DFT results

- amorphous SiO2 with 4.1 OH per nm², etch step (*O)SiF3 + H2O(g) → *OH + SiF3(OH)(g) (H2O breaking the last Si-O back bond; once the site has reacted with 2 HF), at a site where one Si atom starts bonded to F at 1.57, F at 1.57, F at 1.57, O at 1.59 Å, 1.45 nm² cell: HSE06-D3(BJ)//r²SCAN+rVV10 (remark: r2SCAN+rVV10 missed its lab check on barriers; one patch of a glass that a learned potential made; one site of one small amorphous model; the surface is metastable, as it has a lower form) activation energy from the adsorbed state 1.54 eV, apparent activation barrier relative to the separated reactants 0.71 eV, activation energy of the reverse reaction, measured from the adsorbed products 1.08 eV
- the gas-phase dissociative electron attachment e⁻ + NiCl2(SMe2) → NiCl(SMe2)⁻ + Cl: ωB97M-V//ωB97X-D3(BJ) (remark: not checked against measurements; the double hybrid and the other functionals disagree) thermodynamic energy threshold E_thr at 0 K 2.73 eV
- zinc-blende GeSi (space group F-43m), Cu on Ge's site, ordered model, charge -1, no free-carrier scattering: HSE06 (partly with r²SCAN force constants) + T-matrix and Boltzmann transport (remark: the same calculation in r2SCAN missed its lab check on dopants that give free carriers; rough, as its electronic state depends on the k-points; the real, disordered material conducts heat much less well; the force constants are rough) phonon thermal conductivity at 300 K and a defect density of 1 × 10¹⁷ cm⁻³ 130 W m⁻¹ K⁻¹, κ_L at 300 K with 1 × 10¹⁸ defects/cm³ 113 W m⁻¹ K⁻¹, lattice thermal conductivity κ_l (300 K, 1e19 defects/cm³) 73.4 W m⁻¹ K⁻¹, lattice thermal conductivity at 300 K for a defect concentration of 1 × 10²⁰ cm⁻³ 30.3 W m⁻¹ K⁻¹
- amorphous Al2O3 surface bearing 7.2 OH groups per nm², tetrakis(dimethylamido)hafnium adsorbed on a full inhibitor layer of (dimethylamino)trimethylsilane (bound by SiMe3(NMe2) + H* → SiC3H9* + C2H7N; 2.7 per nm²), less one molecule per cell,, 1.11 nm² of surface per supercell: rev-vdW-DF2//r²SCAN+rVV10 (remark: not checked against measurements; one patch of a glass that a learned potential made; the slab has a lower form) ΔE_ads for the molecularly adsorbed state (negative = stable) -0.91 eV
- M-phase (P21/c) HfO2 (111) film with 3 layers of metal ions and vacuum on both sides, 4 O removed per 49 Å² of each surface, with 2 F added in place of each: LDA on r²SCAN+rVV10 geometries (remark: not checked against measurements) specific surface energy (mean of both faces, relative to the crystal and free HF and H2O at 0 K) -0.81 J/m^2, E_rel w.r.t. bulk monoclinic P21/c, HF(g) and H2O(g) at 0 K -406.8 meV per cation, surface reaction energy for HF on the bare film, per O swapped for 2 F with H2O eliminated (negative if downhill) -1.843 eV, magnitude of the vacuum-level offset between the two faces 0.00 eV
- H interstitial in low-density amorphous InGaZnO4 (4.75 g/cm³), simulation cell of 168 atoms, sample ID 6: r²SCAN + transition-state theory (remark: a learned potential made the glass; the activation energy is too high, to judge by measurements) log10(D [cm²/s]) (q = +1, T = 100 °C) -20.8, log10(D [cm²/s]) (q = +1, T = 200 °C) -16.8, log10(D [cm²/s]) (q = +1, T = 300 °C) -14.1, log10(D [cm²/s]) (q = +1, T = 400 °C) -12.2
- clean Ru(0001) surface, reaction [C2H5O]* + Hf(MeCp)2Me(OMe) → Me* + [C2H5O]Hf(MeCp)2(OMe) (Hf(MeCp)2Me(OMe) = methoxo(methyl)bis(methylcyclopentadienyl)hafnium) at a full inhibitor layer of ethanol (bound by EtOH → C2H5O* + ½ H2; 5.7 per nm²), less one molecule per cell,, lateral cell area 1.57 nm², under 10 Pa of gas: transition-state theory on r²SCAN+rVV10 (remark: not checked against measurements; an unconfirmed saddle; with estimated vibrations) log10 of the attempt frequency for reaction from the adsorbed state in s⁻¹ at 250 °C 10.5, log10[k(250 °C)/s⁻¹] for the adsorbed precursor state reacting -0.9
- diamond cubic silicon (space group Fd-3m, cubic), substitutional boron adjacent to substitutional zinc, charge 0, spin 1/2, about Cs symmetry, nucleus: Si with 3 Si at 2.32 to 2.36 Å and 1 Zn at 2.42 Å, with the most spin, mean of 2 alike: PBEsol on HSE06 geometries (remark: the ground state is unsure; probably depends on the cell's size; the isotropic part lacks core polarization) ²⁹Si isotropic hf coupling (A_xx + A_yy + A_zz)/3 -33.3 MHz, anisotropic HF interaction constant b for ²⁹Si (defined by A∥ = a + 2b) -13.3 MHz
- Mo (space group Im-3m), free-standing 0.22 nm thick (110) film, 1 atomic layer: r²SCAN (remark: the relaxation wasn't fully converged; magnetic here, unlike the bulk, perhaps spuriously; functionals differ widely on its moments) max. site magnetic moment 0.76 μB, Σμ_i over all atoms in the 1-atom cell 0.76 μB
- amorphous In-Ga oxide (In:Ga = 1:5), O atom (bonded to 3 Ga; 1.59 Å from the defect) at an O vacancy (charge +2; the missing O was bonded to 3 Ga; nearest metals Ga at 2.0 Å, Ga at 2.1 Å, Ga at 2.5 Å, In at 3.0 Å and Ga at 3.3 Å): LAK on r²SCAN geometries (remark: such values missed their lab check; a learned potential made the glass) nuclear quadrupole coupling constant C_Q of ¹⁷O 5.95 MHz
- aqueous cleavage of the Si-O bond of Si(CH2SiH3)(OH)2-OSiH3 (a cluster model of a low-k film or a silane's monolayer) by H3PO4, 3 extra explicit H2O, [etchant] = 1 M, associative alternative to the lowest pathway found: ωB97M-V/C-PCM//B3LYP-D4 (remark: this method missed its lab check) effective activation Gibbs energy at 25 °C (maximum rise above the lowest preceding minimum, reactants included) 87.8 kJ mol⁻¹
- normal near-interface C-C bond in model 4 of the polar-face SiO2/4H-SiC stack, 1.1 Å into the 4H-SiC from interface 1, the Si face, (0001), of 4H-SiC against SiO2, at a site bonded to 1 C + 3 Si: r²SCAN (remark: one site in one model; one charge is only metastable; the defect moves or rebonds away from this site; the same calculation in HSE06 missed its lab check) thermodynamic transition level ε(+2/0) relative to the 4H-SiC valence band maximum -0.31 eV, thermodynamic transition level ε(+1/0) relative to the 4H-SiC valence band maximum -1.29 eV
- aqueous species NbOCl2(OH)2(H2O)⁻, distorted octahedral coordination, spin singlet: B3LYP-D4/C-PCM with no outer waters highest ν_harm 3828 1/cm
- gaseous CF2BrCF2Br, name: 1,2-dibromotetrafluoroethane: ωB97M-V without VV10//ωB97X-D3(BJ) μ 0.00 D, average static electronic dipole polarizability 10.8 Å³
- adsorbed Rh(CH2CHCH) on the Si-terminated (011) surface of MnP-type RhSi (axis convention b < a < c): rev-vdW-DF2 adsorbate net charge from Bader charge analysis -1.13 e, ΔΦ upon adsorption (1 adsorbate per 1.58 nm²) -0.26 eV, top harmonic vibrational frequency of the adsorbed species 3086 1/cm
- amorphous 3:2:1 indium-gallium-zinc oxide, In atom (bonded to 6 O at 2.11 to 2.32 Å), defect-free, melt-quenched sample 2: LAK on r²SCAN geometries (remark: such values missed their lab check, which had only other elements; a learned potential made the glass) ¹¹⁵In quadrupolar coupling constant C_Q 210 MHz
- the aqueous cleavage of the Ge-O bond of GeF3-OSiH3 (a cluster model of SiGe's oxide) by H3PO4, 3 further explicit waters, etchant at 1 mol/L, associative path: ωB97M-V/SMD//B3LYP-D4 (remark: this method missed its lab check; in ωB97M-V/SMD it lies below a neighboring minimum, so is no barrier from that side) ΔG‡ for H transfer via TS3 measured from the separated reactants at 25 °C -43.9 kJ mol⁻¹
- w-aluminum nitride, substitutional oxygen impurity at the nitrogen site adjacent to an aluminum vacancy defect, charge 0, spin 1, about Cs symmetry, nucleus: Al with 4 N at 1.87 to 1.89 Å, 1.87 Å from the atom with the most spin, mean of 2 alike, the higher in isotropic coupling's size of 2 such: DD-PBE0 on HSE06 geometries (remark: the isotropic part lacks core polarization) isotropic component of the aluminum-27 hyperfine interaction -13.9 MHz, ²⁷Al anisotropic hyperfine constant b (A∥ = a + 2b) 0.62 MHz
- formation of [Sn(C3H2O4)(OH)2(H2O)2] from [Sn(OH)4(H2O)2] and C3H4O4 in aqueous solution with release of 2 H2O, ligand, in any protonation state: malonate: r²SCAN-D4/SMD//B3LYP-D4 with 12 explicit outer waters (remark: not checked against measurements, and ωB97M-V/SMD's mean absolute error on binding constants is 1.8 log units) log10(K_eq) at T = 25 °C 5.6
- the gas-phase reaction Nb(OEt)5 → Nb(OEt)4 + OEt: PBE0-D3(BJ) d_reactant(Nb-O), leaving ligand 1.913 angstrom, cumulative Wiberg-Mayer bond order of the leaving ligand to the remaining fragment 0.89, relaxed force constant of the dissociating bond 302 N/m, net charge on the dissociating ligand in the undissociated reactant from Bader analysis -0.58 e, vertical bond dissociation energy, electronic energy only 448 kJ mol⁻¹
- the gas-phase reaction Si(CH3)3(OCH3) + Si(OH)(NH2)3 → Si(CH3)3(OSi(NH2)3) + CH3OH, second reactant: a molecular model of a silanol on nitride; surface modeled: silicon nitride: ωB97X-D3(BJ) Si–O interatomic distance for the bond that reacts in the first reactant 1.66 angstrom, Mayer bond order (MBO) of the reactive Si–O bond in the first reactant 1.12, Hirshfeld charge of Si in the first reactant 0.43 e, second reactant's reacting H–O bond length 0.96 angstrom, Mayer bond index for the H-O bond that reacts in the second reactant 0.94
- adlayer of N(CH3)3 on Al-terminated D023-ZrAl3(110), slab area 1.47 × 10⁻¹⁴ cm² per cell: rev-vdW-DF2 work function Φ at 0.7 nm⁻² 3.39 eV, layer-averaged Bader charge of the adsorbates at a surface density of 0.7 nm⁻² -0.11 e, work function Φ at 1.4 nm⁻² 2.75 eV, layer-averaged Bader charge of the adsorbates at a surface density of 1.4 nm⁻² -0.13 e, work function Φ at 2.0 nm⁻² 2.34 eV, layer-averaged Bader charge of the adsorbates at a surface density of 2.0 nm⁻² -0.14 e
- shorted FeCAP made of (001)-oriented Pca21 Hf0.5Zr0.5O2 and Mo(110) electrodes, 8-cation-layer monodomain film, cation-ordered, sharp interfaces, bcc Mo electrodes strained to the film lattice, 1/2 excess N per terminal cation at the top interface, P referenced to cubic fluorite and directed away from the top electrode: HSE06 band edges on the r²SCAN+rVV10 line-up (remark: this method missed its lab check) Φ_n (P pointing away from the interface) 1.93 eV, φ_Bn at the interface where P points from the film into the electrode 1.93 eV, hole barrier Φ_h at the interface with negative bound polarization charge 3.84 eV, Φ_p (P pointing toward the interface) 3.84 eV
- isolated neutral Ni–W atom pair, lowest state identified, spin-unrestricted SCF: scalar-relativistic r²SCAN excess of α over β electrons at an interatomic distance of 0.35 Å 2, excess of α over β electrons at an interatomic distance of 0.4 Å 2, excess of α over β electrons at an interatomic distance of 0.45 Å 2, excess of α over β electrons at an interatomic distance of 0.5 Å 2, excess of α over β electrons at an interatomic distance of 0.6 Å 4, excess of α over β electrons at an interatomic distance of 0.7 Å 4
- SiI4* dissociation to SiI3* + I* on the NiSi(111) surface exposing both Ni and Si: harmonic transition-state theory on optB88-vdW//rev-vdW-DF2 (remark: the same calculation in rev-vdW-DF2 missed its lab check on barriers; the saddle is mainly another motion than the bond's breaking) log10(k_1/s⁻¹), forward step, T = 200 °C 12.3, log10(k_1/s⁻¹), forward step, T = 300 °C 12.4, log10(k_1/s⁻¹), forward step, T = 400 °C 12.4, log10 of the reverse rate constant in s⁻¹ at 300 °C, per site at unit coverages -4.3, log10 of the reactive sticking coefficient at 300 °C 0.0
- Si3N4/Si(001), Si atom (bonded to 1 H at 1.52 Å and 4 N at 1.80 to 1.92 Å; bonded to the added H; 1.5 Å into the amorphous Si3N4 from the interface) at interstitial H (charge -1; 1.1 Å into the amorphous Si3N4 from the interface) in a stack: HSE06 (remark: one small model of the interface) ground-state IAO charge of Si 1.22 e
- rearranged form of fluorinated β-Ga2O3(010), with terminal F and bridging F, recoil ejection of F from the surface, kick along the outward normal to the F atom, which has 1 F-Ga bond to the surface and is outermost, 1.37 nm² cell at 0 K: PBEsol on r²SCAN geometries (remark: not checked against measurements) unrelaxed binding energy of F (cost of removal as a neutral atom, all atoms fixed) 5.50 eV
- one Ag atom filling a single Ir vacancy 0.8 Å beneath the Si-terminated (011) facet of IrSi, b < a < c setting: rev-vdW-DF2 height of Ag relative to the top atomic plane of the clean surface -0.22 angstrom, Ag displacement from the ideal lattice site 0.64 angstrom, distance between Ag and the closest Si atom 2.54 angstrom, distance between Ag and the closest Ir atom 2.78 angstrom, Ag Bader charge -0.09 e, maximum atomic displacement d_max in the host 0.25 angstrom
- near-interface Si dangling bond with two O and one Si back-bonds at SiO2 on Si(110), 1.4 Å into the amorphous SiO2 from interface 1, total charge 0, reaction: Si-H + H′2 → Si-H′ + HH′: r²SCAN (remark: one path at one site in one model; the same calculation in HSE06 missed its lab check) ΔE_IS relative to a lone neutral passivated DB and H2 gas 0.47 eV, ΔE_TS relative to a lone neutral passivated DB and H2 gas 2.40 eV, final-state energy minus the summed energies of the separate neutral passivated site and gas-phase H2 molecule 0.03 eV
- gaseous RuH(CH2CHCHCH2)(NH2)(CO)2: ωB97X-D3(BJ) (remark: a species has a lower, rearranged form) dipole moment μ 2.72 D
- interfacial Ru at coincident Cu(111)/w-AlN(000-1) (N-terminated), most stable interstitial configuration, interfacial area of 0.72 nm² per solute, 13:9 surface-cell matching, rotated 13.9°, strains of -2.2% and -2.2% applied to AlN: r²SCAN (remark: not checked against measurements; an idealized interface, with no sites tried inside the AlN) segregation energy relative to a substitutional site in bulk Cu (negative = favorable segregation) 0.59 eV
- fourth transition state in the aqueous cleavage of the Si-N bond of Si(OSiH3)3-NHSiH3 (a cluster model of silicon oxynitride) by water, 3 further explicit waters, in pure water, associative path; at this point: Si-N breaks: ωB97M-V/SMD//B3LYP-D4 Wiberg bond order between the central Si and the leaving N 0.19, IAO charge on the central Si atom 1.88 e, IAO partial charge of the leaving nitrogen atom -0.97 e